Simulation summary

| Formula | Space group | Functional | Result | experiment |
|---|---|---|---|---|
| Cd2P2Se6 (cadmium phosphorus triselenide) | P-31m | rev-vdW-DF2 | density 5.00 g/cm³; energy above competing phases 6 meV/atom | Cd2P2Se6 (rhombohedral, R-3): density = 5.12 g/cm³ (experimental density) |
| ThCoH4 | P21/m | r²SCAN | density 8.75 g/cm³; energy above competing phases 20 meV/atom; cohesive energy 3.77 eV/atom; states at Fermi level 0.06 per eV per atom | - |